Ba2AlTaO6 (space group P4/mmm) by PBEsol => lowest ω_opt(Γ) (< 0 if imaginary) 105.8 1/cm
orthorhombic Sb2SSeI2 (space group Pmn21, orthorhombic), under uniaxial strain of -2.4% in the [010] direction by MACE-MPA-0+D3(BJ) (machine-learned potential) => elastic strain energy 1.536 meV/atom, applied uniaxial stress (σ > 0 for tension) -0.653 GPa
tetragonal ZnSnO2 (space group P4mm, tetragonal) by r2SCAN+rVV10 (remark: doubtful) => hole eff. mass (directional harmonic avg.) 1.084 m₀
Cr3Si-type Nb3Os, +2% [001] uniaxial strain, lateral dimensions fixed by PBE => DOS within ~0.2 eV of E_F 0.689 states/eV per atom, elastic strain energy 8.152 meV/atom, applied uniaxial stress (σ > 0 for tension) 7.994 GPa